Simulation summary

At the ωB97M-V//ωB97X-D3(BJ) level, the gas-phase ion-pair formation e⁻ + NCO → CN⁻ + O⁺ + e⁻ (parent molecule: the neutral radical of the isocyanato ligand) (remark: not checked against measurements; unsure, as CCSD(T) disagrees) shows a thermochemical threshold at 0 K of 15.77 eV.

At the r2SCAN-D4//ωB97X-D3(BJ) level, the gas-phase dissociative electron attachment e⁻ + Ru(Me-amd)2(CO)2 → Ru(Me-amd)(CO)2 + Me-amd⁻ (Me-amd: N,N'-dimethylacetamidinato) (remark: not checked against measurements) shows a thermochemical threshold at 0 K of 1.44 eV.

At the PBE0-D3(BJ)//ωB97X-D3(BJ) level, the gas-phase dissociative ionization e⁻ + Mo(NtBu)H → Mo(NtBu)⁺ + H + 2 e⁻ (remark: not checked against measurements) shows a thermochemical threshold at 0 K of 8.83 eV.

At the B2GP-PLYP-D3(BJ)//ωB97X-D3(BJ) level, the ionizing electron–TaCl₂(NH₂) collision producing TaCl₂ + NH₂⁺ + 2e in the gas phase (remark: not checked against measurements; a ground state's spin is unsure) shows a thermochemical threshold at 0 K of 15.56 eV.

According to PBE0-D3(BJ)//ωB97X-D3(BJ), the gas-phase dissociative ionization e⁻ + HfCp(NH2) → HfCp⁺ + NH2 + 2 e⁻ (remark: not checked against measurements; a ground state's spin is unsure) has a thermochemical threshold at 0 K of 10.32 eV.

At the CCSD(T)//ωB97X-D3(BJ) level, the gas-phase dissociative ionization e⁻ + CH2FCHF2 → CH2FCF2⁺ + H + 2 e⁻ (parent molecule: 1,1,2-trifluoroethane) shows a thermochemical threshold at 0 K of 12.66 eV.

According to B2GP-PLYP-D3(BJ)//ωB97X-D3(BJ), the gas-phase dissociative ionization e⁻ + Se(NH2)(OiPr) → Se(NH2)⁺ + OiPr + 2 e⁻ (remark: not checked against measurements) has a thermochemical threshold at 0 K of 10.86 eV.

At the r2SCAN-D4//ωB97X-D3(BJ) level, the reaction Si(O)H₂(g) + e⁻ → Si(O)H⁺(g, rearranged) + H⁻(g) + e⁻ (remark: not checked against measurements) shows a thermochemical threshold at 0 K of 9.28 eV.